Computed values

formula & case & theory & remark & result \\
\hline
reaction hfac* → CF2C(O)CHC(CF3)O* + F* on Al-terminated θ-CuAl2(001) & hfac: hexafluoroacetylacetonate & rev-vdW-DF2 & this method missed its lab check; the surface itself rearranges & forward barrier E$_{a}$,fwd, referenced to the adsorbed reactant 0.40 eV \\
reaction [CH3][N]1[Si]2[N]([CH3])[C]12[CH3]* → cyclo[C(CH3)N(CH3)SiN(CH3)]* on Ru(10-11) & - & RPBE//rev-vdW-DF2 & a bond is so stretched that an adsorbate may be little more than its pieces; the barrier may be far too high, as the path may not begin at the reactant's lowest pose; further bonds break past the saddle & forward barrier E$_{a}$,fwd, referenced to the adsorbed reactant 0.40 eV \\
CH$_{3}$OH_ad → CH$_{3}$O_ad + H_ad on Al-terminated γ-TiAl (110) & - & rev-vdW-DF2 & this method missed its lab check & forward barrier E$_{a}$,fwd, referenced to the adsorbed reactant 0.34 eV; E$_{a}$,app (from the gas-phase reactant) -0.37 eV \\
loss of one Cl atom from adsorbed SiH$_{2}$Cl to the Rh(211) surface, leaving SiH$_{2}$* and Cl* & - & RPBE//rev-vdW-DF2 & a bond is so stretched that an adsorbate may be little more than its pieces & forward barrier E$_{a}$,fwd, referenced to the adsorbed reactant 0.06 eV \\
*Ta(CH$_{3}$)$_{2}$Cl → *Ta(CH$_{3}$)$_{2}$ + *Cl on Al$_{3}$Ta(110) (Al-terminated) & - & optB88-vdW//rev-vdW-DF2 & the same calculation in rev-vdW-DF2 missed its lab check & forward barrier E$_{a}$,fwd, referenced to the adsorbed reactant 0.51 eV \\
SiI$_{3}$CH$_{3}$(a) → SiI$_{2}$CH$_{3}$(a) + I(a) on the Si-terminated (112) face of the tetragonal polymorph of MoSi$_{2}$ & - & optB88-vdW//rev-vdW-DF2 & the same calculation in rev-vdW-DF2 missed its lab check & forward barrier E$_{a}$,fwd, referenced to the adsorbed reactant 0.31 eV; E$_{a}$,app (from the gas-phase reactant) -0.58 eV \\
the reaction SiHCl2* → SiCl2* + H* on Cu(111) & - & RPBE//rev-vdW-DF2 & - & forward barrier E$_{a}$,fwd, referenced to the adsorbed reactant 0.26 eV \\
the reaction Mo(N(CH3)2)4* → Mo(CH3NCH2)(N(CH3)2)3* + H* on Mo(110) precovered with 4.6 O per nm² & 1.75 nm² cell & r2SCAN+rVV10//rev-vdW-DF2 & the same calculation in rev-vdW-DF2 missed its lab check on clean surfaces' barriers & forward barrier E$_{a}$,fwd, referenced to the adsorbed reactant 0.50 eV; E$_{a}$,app (from the gas-phase reactant) -3.51 eV; ΔE$_{a}$,app (covered − clean), with gas-phase reference states 0.46 eV \\
decomposition of adsorbed Al(N(CH$_{3}$)$_{2}$)3Cl to adsorbed Al(N(CH$_{3}$)$_{2}$)3 and adsorbed Cl on Al$_{3}$Sc(111) terminated by both Al and Sc & - & r2SCAN+rVV10//rev-vdW-DF2 & the same calculation in rev-vdW-DF2 missed its lab check & forward barrier E$_{a}$,fwd, referenced to the adsorbed reactant 0.71 eV \\
the reaction CCCC* → 2 C2* on Ru/Si-terminated CsCl-type RuSi(110) & - & r2SCAN+rVV10//rev-vdW-DF2 & the same calculation in rev-vdW-DF2 missed its lab check; the surface itself rearranges & forward barrier E$_{a}$,fwd, referenced to the adsorbed reactant 1.33 eV \\
loss of one Cl atom from adsorbed SiCl$_{2}$I$_{2}$ to the Ni/Si-terminated NiSi(111) surface, leaving SiClI$_{2}$* and Cl* & - & optB88-vdW//rev-vdW-DF2 & the same calculation in rev-vdW-DF2 missed its lab check; a lower path, on which other bonds change too, may exist; only an estimate, as no saddle converged & forward barrier E$_{a}$,fwd, referenced to the adsorbed reactant 0.49 eV; E$_{a}$,app (from the gas-phase reactant) -0.28 eV \\
the reaction Al(CH3CH(CH2)CH3)2(Cp)* → Al(CH3CH(CH2)CH3)(Cp)* + CH3CH(CH2)CH3* on Al-terminated Al3Ti(110) & - & optB88-vdW//rev-vdW-DF2 & the same calculation in rev-vdW-DF2 missed its lab check; the path may rise further; only an estimate, as no saddle converged & forward barrier E$_{a}$,fwd, referenced to the adsorbed reactant 0.75 eV; E$_{a}$,app (from the gas-phase reactant) -0.25 eV \\